DFT results

alpha-V2O5 (Pmmn), +3% biaxial strain in (100), no Poisson relaxation by HSE06+BSE → EB of the lowest-lying direct exciton 1.392 eV, photon energy of the first optically allowed exciton resonance 2.880 eV
SeO2 (Ama2) by HSE06+BSE → EB of the lowest-lying direct exciton 1.171 eV, photon energy of the first optically allowed exciton resonance 4.086 eV, index of refraction n at a wavelength of 589 nm accounting for electron-hole attraction 2.211 [measured: SeO2 (P42/mbc): refractive index = 1.76 (at 589 nm)]
MgCN2 (P63/mmc) by G0W0+BSE → EB of the lowest-lying direct exciton 1.228 eV, index of refraction n at a wavelength of 589 nm accounting for electron-hole attraction 1.819
Rb4HCl2Br (P2/m) by G0W0+BSE → EB of the lowest-lying direct exciton 1.419 eV, photon energy of the first optically allowed exciton resonance 5.133 eV, index of refraction n at a wavelength of 589 nm accounting for electron-hole attraction 1.625
Li5HF4 (R-3m), +2% isotropic strain within the (0001) plane by HSE06+BSE → EB of the lowest-lying direct exciton 1.820 eV, photon energy of the first optically allowed exciton resonance 5.145 eV, index of refraction n at a wavelength of 589 nm accounting for electron-hole attraction 1.596
Cs2SrI3Cl (Immm) by HSE06+BSE → EB of the lowest-lying direct exciton 0.922 eV, photon energy of the first optically allowed exciton resonance 4.013 eV, index of refraction n at a wavelength of 589 nm accounting for electron-hole attraction 1.902
HfThCl8 (I-4m2), +1.5% biaxial strain in (110), no Poisson relaxation by HSE06+BSE (remark: doubtful) → EB of the lowest-lying direct exciton 0.863 eV, index of refraction n at a wavelength of 589 nm accounting for electron-hole attraction 2.156
α-cristobalite SiO2, +2% biaxial strain in (100), no Poisson relaxation by HSE06+BSE → EB of the lowest-lying direct exciton 1.365 eV, index of refraction n at a wavelength of 589 nm accounting for electron-hole attraction 1.529 [measured: unstrained SiO2 (low-cristobalite, P41212): refractive index = 1.487 (at 589 nm, 298 K, synthetic, mean index, white light, immersion); unstrained SiO2 (α-quartz, P3121): exciton binding energy = 0.6 eV (single crystal, approximate, absorption edge minus first exciton peak)]
MgGeAs2O8 (C2/m) by HSE06+BSE → EB of the lowest-lying direct exciton 0.555 eV, photon energy of the first optically allowed exciton resonance 3.418 eV, index of refraction n at a wavelength of 589 nm accounting for electron-hole attraction 1.866
Al2TaNbO8 (Imm2) by HSE06+BSE → EB of the lowest-lying direct exciton 0.678 eV, index of refraction n at a wavelength of 589 nm accounting for electron-hole attraction 2.204
YLu3O8 (Cm) by HSE06+BSE (remark: doubtful) → EB of the lowest-lying direct exciton 1.556 eV, photon energy of the first optically allowed exciton resonance 4.276 eV, index of refraction n at a wavelength of 589 nm accounting for electron-hole attraction 2.028
NaLuRuH6 (F-43m) by HSE06+BSE (remark: doubtful) → EB of the lowest-lying direct exciton 0.741 eV, index of refraction n at a wavelength of 589 nm accounting for electron-hole attraction 2.389
SrOF (C2/m), keeping the CaOF lattice by HSE06+BSE → EB of the lowest-lying direct exciton 3.338 eV, index of refraction n at a wavelength of 589 nm accounting for electron-hole attraction 1.686
ecandrewsite (ZnTiO3) by HSE06+BSE → EB of the lowest-lying direct exciton 0.410 eV, photon energy of the first optically allowed exciton resonance 4.405 eV, index of refraction n at a wavelength of 589 nm accounting for electron-hole attraction 2.404
Cs2BaSrF6 (Fm-3m) by HSE06+BSE → EB of the lowest-lying direct exciton 1.128 eV, photon energy of the first optically allowed exciton resonance 6.630 eV, index of refraction n at a wavelength of 589 nm accounting for electron-hole attraction 1.535
CaCdF4 (P4/mmm) by HSE06+BSE → EB of the lowest-lying direct exciton 1.128 eV, index of refraction n at a wavelength of 589 nm accounting for electron-hole attraction 1.610